formula	case	theory	remark	initial-state O 1s binding-energy shift (relative to its element's mean in the defect-free film) [eV]	initial-state O 1s binding-energy shift (relative to the same atom without the defect) [eV]
melt-quenched amorphous InGaZnO₄ (quench rate 270 K/ps)	O atom (bonded to 2 In, 1 Ga and 1 Zn; 3.48 Å from the defect) at interstitial H (charge +1; as a hydroxyl; nearest metals In at 2.7 Å, Zn at 2.8 Å, In at 2.8 Å, In at 3.1 Å and In at 3.1 Å)	r2SCAN meta-GGA	not checked against measurements; a learned potential made the glass; includes a lasting rearrangement of the glass; without the cell's charged background, about 0.2 eV higher per unit of positive charge; with the core hole its sign may differ	0.24	-0.12